Calculated properties

crystal, symmetry, theory, result
LiZnFeF6, P321, r2SCAN+U shifted to the HSE06 gap, refractive index at long wavelengths 1.54; electronic permittivity 2.39; refractive index at 589 nm 1.56; birefringence at long wavelengths 0.004; birefringence at 589 nm 0.003; Abbe number 46
NaMnInCl4, "P21/m, monoclinic", HSE, computed least direct gap 4.49 eV
Fr2NaCdF6, "Fm-3m, cubic", r²SCAN, permittivity at 633 nm (ε1) -0.30; permittivity at 633 nm (ε2) 3.8
Ba3Pd2Au3, Cmcm, r²SCAN, "electrons per atom (filled shells, Ba 5p) 6.0; band centre from the Fermi level (filled shells, Ba 5p) -13.83 eV; electrons per atom (filled shells, Pd 4d) 9.7; band centre from the Fermi level (filled shells, Pd 4d) -2.29 eV; electrons per atom (filled shells, Au 5d) 9.8; band centre from the Fermi level (filled shells, Au 5d) -4.40 eV"